DFT results

When NbTaP2O10 (P4mm) is calculated with DFT-PBEsol, the energy of mixing from NbPO5 and TaPO5 in the P4/nmm structure is 1.355 meV/atom.